Simulation summary

compound  system  functional  remark  result
Cl-terminated m-HfO2(-111) (9.2 Cl nm⁻²)  ligand transfer Cl* + Zn(C2H5)2 → C2H5* + ZnCl(C2H5), which hands C2H5 to a top Hf atom (originally bonded to 4 O and 3 Cl), surface unit cell of 1.31 nm²  HSE06-D3(BJ)//r²SCAN+rVV10  r2SCAN+rVV10 missed its lab check on barriers; a lower path may exist; includes the strain of a crowded layer; the product has a lower form; the products lie above the transition state; the saddle covers only part of the step  overall barrier including desorption (largest rise from any state to a later one) 1.54 eV
slab of Si(111) whose top-layer atoms are each capped with one H  etch step (*Si)SiH2(OH) + H(g) → *Si• + SiH3(OH)(g) (H• breaking the last Si-Si back bond), 1.15 nm² supercell  HSE06-D3(BJ)//r²SCAN+rVV10 with a CCSD(T) cluster correction  this method missed its lab check on barriers; a state may be no true minimum; no saddle was found; semilocal DFT tends to lower or remove radicals' barriers  overall energy barrier (largest increase from any state to a subsequent one, including desorption) 0.24 eV
inward hydrogen diffusion at NiSi2(111) (Si-terminated)  H coverage 2.0 atoms/nm², from the most stable surface site to the most stable subsurface site up to 2.58 Å deep  RPBE on rescaled rev-vdW-DF2 geometries  not checked against measurements  overall energy barrier without zero-point correction 1.72 eV
inward diffusion of O at the Ru(0001) surface  the most weakly bound atom of an adsorbed layer of 5.2 O atoms/nm² (3 per cell), with the others left on the surface, from its most stable site up to 2.15 Å deep to that 2.15 to 4.3 Å deep  rev-vdW-DF2  not checked against measurements  overall energy barrier without zero-point correction 2.13 eV; zero-point vibrational energy (ZPVE) correction to the barrier height -0.02 eV; rate prefactor ν at 300 °C 7.9e+12 s⁻¹